{"compound": "amorphous InGaZnO4 of low density (4.75 g/cm³)", "system": "O atom (bonded to 2 In and 1 Ga; 3.99 Å from the defect) at interstitial H (charge -1; as a hydroxyl; nearest metals Ga at 2.4 Å, Zn at 2.6 Å, In at 2.6 Å, Ga at 3.0 Å and Ga at 3.1 Å)", "method": "HSE06 on r2SCAN geometries", "remark": "such values missed their lab check; a learned potential made the glass; metals trap two of the electrons, and in HSE06 such forms are almost never as stable as charge +1; includes a lasting rearrangement of the glass", "¹⁷O quadrupole coupling constant (C_Q) [MHz]": 4.02}